First-principles data

According to PET-MAD-S 1.6 (machine-learned potential), Hf2Zn2Ga (Cmmm, no. 65) has a lowest zone-center optical phonon frequency (negative if imaginary) of 72.69 cm^-1. According to MACE-MPA-0 (machine-learned potential), In2GaPSb2 (P3m1, no. 156) has a K_0 of 49 GPa. At the optPBE-vdW level, the (010) surface of Sc3Rh (Pnma) (4.2 Å film) shows an electronic DOS in a window of about ±0.2 eV centered on the Fermi energy of 0.934 states/eV per atom. At the HSE level, a Ga substitutional on In (6-fold site) in In7Sn3 (P63mc, no. 186) (1 in 28) shows an electronic DOS in a window of about ±0.4 eV centered on the Fermi energy of 0.448 states/eV per atom.